DD-r2SCAN predicts that Ta on Hf's site in HfO2 in Pca21 (net spin 1 μB at charge -4 and 0 μB at charge -5) (remark: an unsure charge correction; such values missed their lab check) has a relaxation energy in charge state -4, from the equilibrium geometry of charge state -5 of 0.79 eV, a Huang–Rhys factor S for relaxation in charge state -4 from the geometry of charge state -5 of 24, an effective phonon energy ħΩ in charge state -4, along the -4/-5 configuration coordinate of 24 meV, a relaxation energy in charge state -5, from the equilibrium geometry of charge state -4 of 0.76 eV, a Huang–Rhys factor S for relaxation in charge state -5 from the geometry of charge state -4 of 22 and an effective phonon energy ħΩ in charge state -5, along the -4/-5 configuration coordinate of 25 meV.